First-principles data

With DFT-r2SCAN, we obtain for orthorhombic SrCuO2 (-3.6% strain along the [001] axis, no transverse cell relaxation) a mean nearest-neighbor separation of 2.041 Å, a shortest Cu–neighbor distance in the first coordination shell of 1.898 Å and a maximum distance from Cu to its first-shell neighbors of 1.907 Å.